vacancy-compensated Zn-doped Hf0.5Zr0.5O2 in the antipolar Pbca structure, 9.38% Zn on cation sites, 4.69% V_O on O sites, zero stress, one Zr15Hf14Zn3O61 special quasirandom structure (SQS)
functional: PBEsol
remark: not checked against measurements
relative energy with respect to the ferroelectric Pca2_1 phase: -9.2 meV per formula unit